First-principles data

formula  symmetry  case  method  remark  result
hydroxylated (101) face of α-cristobalite SiO₂ with 4.9 OH nm⁻² present as single silanols  -  band of the bend of OH bonded to Si (the 3rd highest in wavenumber of 3 such; 2 modes per cell) at the reacting site after the step Hf-O-H* + ZrCl4 → Hf-O-ZrCl3* + HCl (earlier: HfCl4 binds at O-H and loses Cl as HCl, then H2O replaces the grafted group's Cl with OH, releasing HCl (three times)), in-plane cell area of 1.6 nm²  PBEsol  not checked against measurements; the product may have lower forms; less sure, as it couples to atoms that were held  infrared intensity (per cell, field normal to the surface) 67 km/mol
the reaction Ru(tmm)(CO)3* → Ru(CH2C(CH)CH2)(CO)3* + H* on Ru(0001) precovered with 3.8 NH per nm²  -  1.59 nm² cell, tmm: trimethylenemethane  harmonic transition-state theory on optB88-vdW//rev-vdW-DF2  the same calculation in rev-vdW-DF2 missed its lab check on clean surfaces' barriers; may be too fast, as any rise to the separated fragments isn't counted  log10 of the reaction probability per collision from the gas (300 °C, if the layer doesn't block it) 0.0
aqueous Si(OH)-Si across the dimer of a nine-atom cage cut from Si(100) and capped with H  -  starting species, no attack yet on the dash-marked bond  B3LYP-D4/C-PCM  -  Si-Si distance (bond to the leaving group) 2.385 Å
reaction MoH(EtCp)* → Mo(EtCp)* + H* on Mo(110)  -  -  r2SCAN+rVV10//rev-vdW-DF2  this method puts whole depositions too far uphill  reaction energy (each species adsorbed separately) 0.04 eV
(100) surface of antipolar orthorhombic (Pbca) HfO2  -  long axis a, with water at a chemical potential of -1.5 eV from a free molecule's energy at 0 K, lowest termination found  r2SCAN+rVV10  this method missed its lab check  surface energy 1.74 J/m²
ZnEt2 adsorbed on bare amorphous InGaZnO4  -  coverage 0.86 per nm², reacted: split into ZnC2H5 (on O) and C2H5 (on In), 1 Zn-C bond opened  rev-vdW-DF2//r2SCAN+rVV10  not checked against measurements; one small patch, and a learned potential made the glass; other products may be lower  reactive adsorption energy from the gas (negative if exothermic) -2.41 eV
gas-phase dissociative ionization e⁻ + InMe3(CO) → InMe3 + CO⁺ + 2 e⁻  -  -  r2SCAN-D4//ωB97X-D3(BJ)  not checked against measurements  thermochemical threshold energy at 0 K 14.03 eV
Cu/Cu(111)  -  in-plane cell area 0.9 nm²  rev-vdW-DF2  lies above a mixture of thinner and denser layers in rev-vdW-DF2  work function (4.4 per nm²) 4.57 eV; mean Bader charge per adsorbate (4.4 per nm²) 0.01 e; work function (6.7 per nm²) 4.50 eV; mean Bader charge per adsorbate (6.7 per nm²) 0.00 e; work function (8.9 per nm²) 4.66 eV; mean Bader charge per adsorbate (8.9 per nm²) -0.01 e
H-terminated Si(001)-(2×1) under +1.5% biaxial strain  -  reaction Si3H8(g) + H* → SiH3* + Si2H6(g) (exchange with a surface group; the molecule's Si atom gives one of its own H atoms to the leaving group, and takes the surface's) at a surface Si atom, A = 2.44 nm² per surface cell  rev-vdW-DF2//r2SCAN+rVV10  not checked against measurements  adsorption energy before reaction (negative if bound) -0.47 eV; reaction energy (from the separated reactants to the separated products) -0.26 eV; reaction energy (from the separated reactants to the adsorbed products, before desorption) -0.51 eV; desorption energy of the gaseous product 0.25 eV
β-Si3N4(0001) with 6.0 NH2 and 6.0 NH per nm²  -  band of the Si-N stretch of NH2 bonded to Si (mixed with the bend of NH bonded to two Si; motion of the slab's own bonds; one mode per cell) at the reacting site after the step N-H* + SiMe2(NMe2)2 → N-SiMe2(NMe2)* + HNMe2, 1.5 nm² cell  PBEsol  the product may have lower forms  mean length of the stretching bonds 1.722 Å
hydroxylated α-Al₂O₃(0001) surface with 15.3 bridging OH groups per nm²  -  Zr atom (bonded to 4 N, and to O of the surface) of intact adsorbed Zr(NMe2)4, θ = 0.73 nm⁻²  r2SCAN on r2SCAN+rVV10 geometries  -  Bader charge of Zr (ground state) 2.41 e; Bader charge of Zr (with the core hole, counting its charge) 2.31 e; adsorbate's gain of Bader electrons with the core hole (which overstates the charge transfer) 0.15
hafnium-doped wurtzite AlN (18.8% of the cation sites) with 6.25% compensating cation vacancies  -  fully relaxed, single Al₃₆Hf₉N₄₈ SQS  r2SCAN  the same calculation in r2SCAN+rVV10 missed its lab check  optical permittivity perpendicular to c 4.76; optical permittivity along c 5.02
4H-SiC  P63mc  B on C's site next to interstitial O, 4H polytype, charge +1, Cs symmetry, local vibrational mode: the 3rd highest of 4, mainly a stretch of Si-O, in a phonon gap  r2SCAN  its lab check passed, but had no case like this  harmonic wavenumber 679 cm-1; harmonic wavenumber (¹⁸O in place of ¹⁶O at the defect's O) 674 cm-1; harmonic wavenumber (¹⁰B in place of ¹¹B at the defect's B) 680 cm-1; harmonic wavenumber (¹³C in place of ¹²C at a nearby C) 671 cm-1
AlMo₃  Pm3̄n  point defect Moᵢ  PBEsol  the same calculation in r2SCAN missed its lab check on diffusion in compounds  migration barrier 0.33 eV; activation energy of diffusion, formation plus migration (stoichiometric crystal at 300 °C) 7.94 eV
NH₂/NH-terminated a-Si₃N₄ (4.3 and 4.3 nm⁻², respectively) versus OH-terminated a-SiO₂ (4.1 nm⁻²)  -  initial uptake of HfCl4 after the inhibitor bis(dimethylamino)dimethylsilane (100 Pa; a full layer wherever it stays), gas-phase precursor at a pressure of 10 Pa  transition-state theory on rev-vdW-DF2//r2SCAN+rVV10 (no better than guessing on published processes)  this method missed its lab check on sticking probabilities; first steps on ideal surfaces, not a film's selectivity; one patch of a glass that a learned potential made; the slab has a lower form; this approach missed its lab check on selectivity; uptake on Si3N4 may be too high; uptake on SiO2 is rough  log10 of the uptake rate on Si3N4 over that on SiO2 (150 °C) 1.6; log10 of the uptake rate on Si3N4 over that on SiO2 (250 °C) 2.2
an isolated pair of neutral Sc and In atoms  -  lowest electronic state found  scalar-relativistic r2SCAN  the basis may hold a barely bound electron too tightly  energy of the next electron configuration found above the lowest (0.25 Å apart) 0.49 eV